Compound & Symmetry & System & Method & Remark & Calculated smallest direct gap [eV] \\
\hline
BeCN$_2$ & No. 122 & (110) surface, t$_{film}$ = 8.1 Å & HSEsol & - & 5.950 \\
Sr$_2$MgZnBi$_4$ intermetallic & No. 119 & (100) surface, t$_{film}$ = 4.5 Å & HSE & - & 0.868 \\
BiGa$_2$P & No. 122 & (110) surface, t$_{film}$ = 10.4 Å & HISS & - & 1.439 \\
trigonal Na3InCl6 & P-31c & (0001) surface, 12.4 Å film & GW (G0W0@PBE) & - & 7.187 \\
BrF$_3$PdRb$_2$ & No. 38 & (110) surface, t$_{film}$ = 5.4 Å & HSE & doubtful: the cells may differ in a second way, such as a distortion that only some of them made, so their differences needn't come from the stated change & 3.370 \\
HgSTe$_4$Zn$_4$ & No. 44 & - & r2SCAN+D3(BJ) & - & 1.026 \\
monoclinic ScOF & P21/c & (010) surface, 5.1 Å film & HSE & - & 3.529 \\
lithium tin bromide (LiSnBr$_3$) & No. 11 & (010) surface, t$_{film}$ = 4.3 Å & HSE & - & 4.285 \\
GeHgTe$_4$Tl$_2$ & No. 121 & (100) surface, t$_{film}$ = 12.5 Å & GGA-PBEsol & - & 0.470 \\
lead cadmium sulfide (Pb$_5$CdS$_6$) & No. 12 & - & GGA-PBEsol & - & 0.721 \\
rubidium uranium oxide (Rb$_2$UO$_4$) & No. 139 & (100) surface, t$_{film}$ = 6.5 Å & HSE & - & 2.198 \\
Ga2SeS & Cm & sheet, 2 layers & r2SCAN+D4 & - & 2.249 \\